DFT results

[HSE06 (partly with r2SCAN force constants) + T-matrix and Boltzmann transport] rutile GeO2 [P42/mnm], F on O's site, charge +1, no free-carrier scattering, 1e20 defects/cm³, 300 K, relaxation-time approximation (remark: the same calculation in r2SCAN missed its lab check on dopants that give free carriers; the defect's scattering is probably a little low): phonon frequency (below which 50% of the heat is carried) = 3.9 THz, phonon mean free path (below which 50% of the heat is carried) = 71 nm
[rev-vdW-DF2//r2SCAN+rVV10] amorphous SiO2 with 4.1 OH/nm², (cyclopentadienyl)tris(dimethylamido)hafnium adsorbed, simulation cell cross-section 1.45 nm² (remark: not checked against measurements; one patch of a glass that a learned potential made; the slab has a lower form): molecular adsorption energy (negative if bound) = -1.15 eV
[r2SCAN] amorphous InGaZnO4 generated with a cooling rate of 270 K/ps, O atom (bonded to 1 In, 2 Ga and 1 Zn; 2.77 Å from the defect) at an O vacancy holding one H (charge -1; as H on metal; the missing O was bonded to 1 In, 1 Ga and 2 Zn; nearest metals Zn at 1.7 Å, Zn at 1.8 Å, Ga at 1.8 Å, In at 2.6 Å and Zn at 3.3 Å) (remark: not checked against measurements; a learned potential made the glass; it may ionize in a larger cell; metals trap two of the electrons, and in HSE06 such forms are almost never as stable as charge +1; without the cell's charged background, about 0.2 eV higher per unit of positive charge; with the core hole its sign may differ): initial-state O 1s binding-energy shift (relative to its element's mean in the defect-free film) = -0.01 eV, initial-state O 1s binding-energy shift (relative to the same atom without the defect) = -0.34 eV
[r2SCAN] GaN [P63mc], ordered alloy with Sc substituting for 1 of 4 Ga atoms, WZ structure, P3m1 Ga3ScN4 cell, charge state q = 0, Sc substituted on whole (0001) planes, tension ∥ [0001], other σij = 0: volume change (at 15% tensile strain) = 10.7 %, volume change (at 16.2% tensile strain) = 11.9 %, volume change (at 17.5% tensile strain) = 13.2 %
[transition-state theory with Eckart tunneling on PW6B95-D3(BJ)//ωB97X-D3(BJ)] silyl-transfer reaction AlF3 + SiH2Cl2 → Al(SiHCl2)F2 + HF in the gas phase (remark: not checked against measurements): log10 of the rate constant in cm³ molecule⁻¹ s⁻¹ (100 °C, high-pressure limit) = -36.4, log10 of the rate constant in cm³ molecule⁻¹ s⁻¹ (200 °C, high-pressure limit) = -31.6, log10 of the rate constant in cm³ molecule⁻¹ s⁻¹ (300 °C, high-pressure limit) = -28.4, log10 of the rate constant in cm³ molecule⁻¹ s⁻¹ (400 °C, high-pressure limit) = -26.1
[r2SCAN] zinc-blende InP, gallium-on-phosphorus substitution, total magnetic moment 0 μB for q = +4 and 1 μB for q = +3, metastable configuration at q = +3 (remark: it has rearranged away from the named sites; one charge is never the lowest (negative U); such values missed their lab check): relaxation energy (charge +4, from the geometry of charge +3) = 0.31 eV, Huang Rhys factor (charge +4, from the geometry of charge +3) = 31, effective phonon energy (charge +4, along the +4/+3 configuration coordinate) = 9 meV, relaxation energy (charge +3, from the geometry of charge +4) = 0.19 eV, Huang Rhys factor (charge +3, from the geometry of charge +4) = 19, effective phonon energy (charge +3, along the +4/+3 configuration coordinate) = 9 meV
[a collision-limit estimate on ωB97M-V//PBE0-D3(BJ)] gas-phase reaction ReI6 → ReI5 + I (remark: not checked against measurements; the functionals disagree widely; spin-contaminated; a species has a lower, rearranged form; at the collision or kT/h limit): log10 of an upper bound on the high-pressure rate constant in s⁻¹ (200 °C) = 13.0, log10 of an upper bound on the high-pressure rate constant in s⁻¹ (300 °C) = 13.1, log10 of an upper bound on the high-pressure rate constant in s⁻¹ (400 °C) = 13.1
[RPBE] the Al adatom on Al/Cu-terminated θ-CuAl2(101), top atoms shifted to the lowest form found in the cut's own cell (remark: the same calculation in r2SCAN missed its lab check on pure metals' adatoms; this form of the face wouldn't be stable in equilibrium; the path runs obliquely to this direction): migration barrier (along [-1-11]) = 0.57 eV, activation energy of diffusion, formation plus migration (along [-1-11], stoichiometric crystal at 300 °C) = 1.10 eV, migration barrier (across [-1-11]) = 0.60 eV, activation energy of diffusion, formation plus migration (across [-1-11], stoichiometric crystal at 300 °C) = 1.12 eV
[r2SCAN molecular dynamics] Ge [Fd-3m], recoiling Ge atom, bonded to 4 Ge, 144-atom cell at 0 K, kicked about 3° off [100], 52° from pointing at a bonded neighbour, on a line that passes 1.9 Å from the Ge atom 1.5 Å ahead, one trajectory after a recoil of 17.2 eV: potential energy over the perfect crystal's (at 663.73 fs) = 9.38 eV
[r2SCAN on HSE06 geometries] beta-N4Si3, nitrogen monovacancy adjacent to an aluminum-on-silicon substitution, charge -1, spin 1/2, on the N site with 3 Si at a mean 1.73 Å, about Cs symmetry, nucleus: N with 2 Si at 1.70 Å and 1 Al at 1.89 Å, 2.98 Å from the atom with the most spin: quadrupole coupling eQVzz/h of ¹⁴N = -1.95 MHz, net spin on the atom (in its Voronoi cell) = 0.029 electrons
[r2SCAN+rVV10] freestanding ZrO2 membrane with (011) faces and 16 cation layers, derived from the polar oIII polymorph (Pca2_1), c as the polar axis, unpassivated, surface polarity assigned as cleaved (remark: not checked against measurements; the film left that phase as it relaxed, and what it became depends on the search): mean bond length in cation layer 13 (counted from the polarization's positive face) = 2.136 Å, mean bond length in cation layer 14 (counted from the polarization's positive face) = 2.123 Å, mean bond length in cation layer 15 (counted from the polarization's positive face) = 2.145 Å, mean bond length in cation layer 16 (counted from the polarization's positive face) = 2.118 Å
[r2SCAN+rVV10] one He atom on free-standing pristine monolayer InSe, in its well within the opening: distance from the sheet's mid-plane = 0.01 Å, Bader charge of He = -0.07 e, shortest distance from the guest He to the sheet's In = 2.79 Å, widening of the opening (mean in-plane move of the nearest atoms away from the guest) = 0.11 Å, largest displacement of an atom of the sheet = 0.11 Å, net spin moment = 0.00 μB
[transition-state theory on optB88-vdW//r2SCAN+rVV10] amorphous TiO2 with 4.1 OH/nm², reaction [C2H5O]* + Ru(tmm)(CO)3 → [C2H5O]Ru(tmm)(CO)2* + CO (Ru(tmm)(CO)3 = tricarbonyl(trimethylenemethane)ruthenium) at a full inhibitor layer of ethanol (bound by EtOH + OH* → C2H5O* + H2O; 4.1 per nm²), cell footprint 1.46 nm², gas pressure set to 10 Pa (remark: not checked against measurements; an unconfirmed saddle; one patch of a glass that a learned potential made; with estimated vibrations): Arrhenius activation energy of the reaction from the adsorbed state (250 °C) = 1.58 eV, log10 of the rate constant of the reaction from the adsorbed state in s⁻¹ (250 °C) = -2.4, log10 of the reverse rate constant in s⁻¹ (250 °C) = 9.7, log10 of the reaction probability per collision (250 °C) = -12.9
[ωB97M-V//ωB97X-D3(BJ)] CF3OCF2 + F⁻ channel of DEA to gaseous CF3OCF3, parent molecule: bis(trifluoromethyl) ether (remark: not checked against measurements): thermochemical threshold energy at 0 K = 2.10 eV
[rev-vdW-DF2] elementary step SiH2Cl* + * → SiHCl* + H* on Ru(0001) (remark: this method missed its lab check): activation barrier from the adsorbed reactant = 0.20 eV
[r2SCAN+rVV10] clean Mo(110) surface, reaction [C2H5S]* + MoO2Cl2 → Cl* + [C2H5S]MoO2Cl* at a full inhibitor layer of ethanethiol (bound by EtSH → C2H5S* + ½ H2; 5.9 per nm²), simulation cell cross-section 1.54 nm² (remark: not checked against measurements; from a constrained structure, not a true saddle; its electronic state is in doubt; the top may be a constrained point on the way into the layer): transition-state energy (relative to the separated reactants) = 0.14 eV
[ωB97M-V//ωB97X-D3(BJ)] gaseous (COF)2, name: oxalyl fluoride: O 2p share of the extra electron's orbital in the relaxed anion = 46 %, C 2p share of the extra electron's orbital in the relaxed anion = 40 %, F 2p share of the extra electron's orbital in the relaxed anion = 7 %, share of the extra electron's orbital in the relaxed anion that lies outside the free atoms' occupied shells = 7 %, root-mean-square radius of the extra electron's orbital in the relaxed anion = 1.6 Å
[LC-ωPBE-D3(BJ)/SMD//B3LYP-D4] HO2⁻ oxidation of the germanium–hydrogen bond of GeH(GeH3)(OH)-H, a cluster representing germanium, in aqueous medium, 3 extra explicit H2O, [etchant] = 1 M, one-step oxidation, not the lowest path found (remark: this method missed its lab check; ωB97M-V's barriers for Ge and SiGe are far above those from measured etch rates): Gibbs energy barrier at 25 °C (largest rise from the reactants or any minimum reached first) = 160.9 kJ/mol
[RPBE//rev-vdW-DF2] an adlayer of CN on Si-terminated PtSi(011) (axes b < a < c), 1.58 nm² cell (remark: not checked against measurements; the surface itself rearranges): mean formation energy per adsorbate (5.7 per nm², against CH4(g), NH3(g) and H2(g)) = 2.83 eV, mean formation energy per adsorbate (6.3 per nm², against CH4(g), NH3(g) and H2(g)) = 2.95 eV
[ωB97M-V//ωB97X-D3(BJ)] gas-phase dissociative electron attachment e⁻ + Ge(vinyl)3 → Ge(vinyl)2 + C2H3⁻ (remark: not checked against measurements): thermochemical threshold energy at 0 K = 1.52 eV
[LAK on r2SCAN geometries] 3C-SiC (F-43m) with As on 0.926% of the Si sites (4.5×10²⁰ cm⁻³), periodic array of neutral dopants, at the undoped r2SCAN lattice, no spin-orbit coupling (remark: the same calculation in HSE06 missed its lab check): computed change in the band gap (undoped host with as many electrons in jellium) = -0.015 eV, optical effective mass (undoped host with as many electrons in jellium) = 0.336 m_e, unscreened plasma energy (undoped host with as many electrons in jellium) = 1.36 eV
[rev-vdW-DF2] cyclo[CH(SiCl3)CHCHCHCH]* → Cp(ads) + SiCl3* on the Ni/Si-terminated (111) surface of NiSi (remark: this method missed its lab check): activation barrier from the adsorbed reactant = 1.27 eV, energy of the transition state relative to the gas-phase reactant = -0.67 eV
[optB88-vdW//rev-vdW-DF2] HCHO on CsCl-structured RuSi(110), mixed Ru/Si termination (remark: the same calculation in rev-vdW-DF2 missed its lab check on binding energies): harmonic free energy of adsorption at 10 Pa (200 °C) = 0.26 eV, harmonic free energy of adsorption at 10 Pa (300 °C) = 0.52 eV, harmonic free energy of adsorption at 10 Pa (400 °C) = 0.77 eV
[rev-vdW-DF2] reaction (CH3)3CN* + O* → CH3C(CH2)(CH3)N* + OH* on the W(110) surface (remark: not checked against measurements): reaction energy (each species adsorbed separately) = 0.97 eV
[CCSD(T)//PBE0-D3(BJ)] gas-phase reaction Mo(C6H6)(CO)3 → Mo(CO)3 + C6H6 (remark: not checked against measurements): bond dissociation enthalpy at 298 K = 277.7 kJ/mol
[PBE0-D3(BJ)//ωB97X-D3(BJ)] gas-phase dissociative ionization e⁻ + Hf(vinyl)4 → Hf(vinyl)3⁺ + C2H3 + 2 e⁻ (remark: not checked against measurements): thermochemical threshold energy at 0 K = 9.23 eV
[HSE06 ΔSCF on r2SCAN+rVV10 geometries] amorphous Al2O3 with 7.2 OH groups/nm², surface Al atom (bonded to 6 O; 3.6 Å below the adsorbate-free surface's top heavy atom) beside reacted F2 (split into 2 × F (on Al)), adsorbed at a surface density of 0.90 × 10¹⁴ per cm² (remark: its lab check passed, but had no case like this; one small patch, and a learned potential made the glass; the surface is metastable, as it has a lower form; other products may be lower): core-level Al 2p3/2 binding-energy shift (relative to the substrate's own line) = 0.34 eV
[DD-r2SCAN] C [Fd-3m], F on C's site, in its lowest form at each charge: transition level above valence band (+1/0) = 1.19 eV, pressure coefficient of the transition level's height above the valence band (+1/0) = 5 meV/GPa, pressure coefficient of the transition level's depth below the conduction band (+1/0) = 1 meV/GPa
[ωB97M-V//ωB97X-D3(BJ)] the gas-phase dissociation Rh(CO)(NO)⁺ → Rh(NO)⁺ + CO (remark: not checked against measurements; unsure, as CCSD(T) disagrees; the double hybrid and the other functionals disagree): dissociation energy at 0 K = 1.36 eV
[CCSD(T)//ωB97X-D3(BJ)] SnH3Cl → SnH2Cl + H (gas phase) (remark: not checked against measurements): bond dissociation energy at 0 K = 3.17 eV
[ωB97M-V//ωB97X-D3(BJ)] gaseous Rh(NH2)3, name: triamidorhodium: change in the cation's energy on relaxing from the neutral's geometry = -0.01 eV
[r2SCAN+rVV10] antiparallel bilayer of InSe with its upper layer shifted 1/6 of the cell's long diagonal from AbbA AccA stacking, sites lettered from the bottom, anions in capitals, AbbA BaaB is at 1/3 (remark: not checked against measurements): energy relative to AbbA BaaB stacking = 53.54 meV per unit cell, interlayer spacing between the facing atomic planes = 3.559 Å